First-principles data

At the HSE06+D3(BJ) level, ZrSnTe4 [P3m1] shows a frequency of the lowest Γ-point optical mode (negative values denote imaginary frequencies) of 24.91 cm-1.
At the GFN1-xTB (tight binding) level, B4P2AsSb [Pmm2] shows a frequency of the lowest Γ-point optical mode (negative values denote imaginary frequencies) of 115.1 cm-1.
According to r²SCAN, ordered Sc0.5In0.5N [Amm2] has a frequency of the lowest Γ-point optical mode (negative values denote imaginary frequencies) of 125.8 cm-1, an orientation-averaged phonon thermal conductivity at 300 K of 12.85 W/m·K and a mean κ_lat of the monoisotopic crystal at T = 300 K of 12.86 W/m·K.
At the HSE level, Cd2ZnS3 [P63mc] shows a frequency of the lowest Γ-point optical mode (negative values denote imaginary frequencies) of 29.04 cm-1.
According to optB88-vdW, ZrW2S2Se4 [P-3m1] has a frequency of the lowest Γ-point optical mode (negative values denote imaginary frequencies) of 20.15 cm-1.
According to PET-OMAD-S (machine-learned potential), Al2BiAsTe4 [P2/m] has a frequency of the lowest Γ-point optical mode (negative values denote imaginary frequencies) of -58.10 cm-1.
According to GGA-PBEsol, TaHfW4Mo2 [P-4m2] has a frequency of the lowest Γ-point optical mode (negative values denote imaginary frequencies) of 111.4 cm-1, a phonon-induced electrical resistivity parallel to the basal plane at 300 K of 5.062 micro-ohm cm, a phonon-limited electrical resistivity ρc at 300 K of 4.938 micro-ohm cm, a λep of 0.237 and a conduction-electron mean free path at 300 K of 16.99 nm.
At the HSE level, C54-TiSi2 ([100] axis strained uniaxially by -1.2%) shows a frequency of the lowest Γ-point optical mode (negative values denote imaginary frequencies) of 199.3 cm-1.
At the HSE12s level, MgAuCuGa [F-43m] shows a frequency of the lowest Γ-point optical mode (negative values denote imaginary frequencies) of 80.32 cm-1.
According to PET-OMAD-S (machine-learned potential), SrCa2AgN [P4/mmm] has a frequency of the lowest Γ-point optical mode (negative values denote imaginary frequencies) of 61.68 cm-1.
At the GGA-PBEsol level, Cd2InPN4 [Pmn21] (on the lattice of Mg2InPN4) shows a frequency of the lowest Γ-point optical mode (negative values denote imaginary frequencies) of 61.77 cm-1.
At the GGA-PBEsol level, SbInSe3 [P21/m] (in the SbInS3 lattice) shows a frequency of the lowest Γ-point optical mode (negative values denote imaginary frequencies) of 47.88 cm-1.